crystal  space group  theory  remark  formation energy per atom [eV atom⁻¹]
Ga4Ge2SeS  I-4, tetragonal  r²SCAN  -  -0.37
Y5PtAu4 intermetallic  P4/mmm, tetragonal  vdW-DF3-opt2  doubtful: it includes the strain energy of another functional's geometry  -0.97
Bi4Se3O4  Amm2  r²SCAN  -  -0.93
B4AlSb2PAs2  Imm2, orthorhombic  SCAN  doubtful: it includes the strain energy of another functional's geometry  0.10
Sc6AlN7  Immm  optB88-vdW  doubtful: it includes the strain energy of another functional's geometry  -2.04
molybdenum tungsten sulfide (Mo3WS8)  Imm2, orthorhombic  rev-vdW-DF2  doubtful: it includes the strain energy of another functional's geometry  -1.05
NbPtCu4 intermetallic  F-43m, cubic  r²SCAN  -  -0.19
HfTi7Ta4Fe4 intermetallic  C2/m, monoclinic  GGA-PBEsol  doubtful: it relaxed to a cell whose proportions differ from the given one's by over 8%  -0.13
Cu5PdAu6In4 intermetallic  Fmmm, orthorhombic  PET-OMAD-S (machine-learned potential)  -  -0.12
titanium molybdenum tungsten silicide (Ti6MoWSi8)  Cmmm, orthorhombic  LDA  doubtful: it includes the strain energy of another functional's geometry  -0.48
Cd3Hg2SeTe4  R3m, rhombohedral  HSE  -  -0.49
La2Y2PtCu3 intermetallic  Pmm2, orthorhombic  r²SCAN+rVV10  -  -0.46
barium palladium phosphide (BaPdP)  P63/mmc, hexagonal  MACE-MPA-0 (machine-learned potential)  -  -0.94
CaLaRh4In2 intermetallic  P-6m2, hexagonal  r²SCAN+SOC  doubtful: it includes the strain energy of another functional's geometry  -0.53
gold tin antimonide (AuSnSb2)  I-42d, tetragonal  r²SCAN+D3(BJ)  doubtful: it includes the strain energy of another functional's geometry  0.04
Cd4Hg2MgZnTe8  P1, triclinic  r²SCAN  -  -0.52
In2HfSiO7  Cm, monoclinic  MACE-MPA-0 (machine-learned potential)  -  -2.54
niobium selenide (Nb5Se2)  I4/mmm, tetragonal  rVV10  -  -0.41
Ba3Ag2Zn4 intermetallic  C2/m, monoclinic  GGA-PBEsol  -  -0.20
Pt5Ni7 intermetallic  C2/m, monoclinic  SevenNet-0 (machine-learned potential)  -  -0.04
molybdenum iridium silicide (Mo2Ir3Si4)  Imm2, orthorhombic  BEEF-vdW  doubtful: it includes the strain energy of another functional's geometry  -0.32
NbNiSi  Pnma  BEEF-vdW  doubtful: it includes the strain energy of another functional's geometry  -0.71
titanium iron platinum antimonide (Ti2FePtSb2)  I-42d, tetragonal  GGA-PBEsol  -  -0.72
TaRu2In  Fm-3m  GGA-PBEsol  -  -0.32
InBi2Se4  R-3m  HSE06+D3(BJ)  doubtful: it includes the strain energy of another functional's geometry  -0.40
Hf3TiTe8  R-3m  MS-B86bl  doubtful: it includes the strain energy of another functional's geometry  -0.79
Y2ScH3I6  Cm, monoclinic  r²SCAN+D3(BJ)  -  -1.50
strontium copper phosphide (SrCuP)  P-6m2, hexagonal  r²SCAN  -  -0.94
magnesium cadmium zinc sulfide (MgCd2ZnS4)  R3m, rhombohedral  r²SCAN+SOC  doubtful: it includes the strain energy of another functional's geometry  -1.06
MgZn2HgSTe3  Pm, monoclinic  GGA-PBEsol  -  -0.48
MoPAs  Cmc21, orthorhombic  LDA  doubtful: it includes the strain energy of another functional's geometry  -0.48
hafnium titanium vanadium telluride (Hf2TiVTe8)  C2/m, monoclinic  rev-vdW-DF2  -  -0.65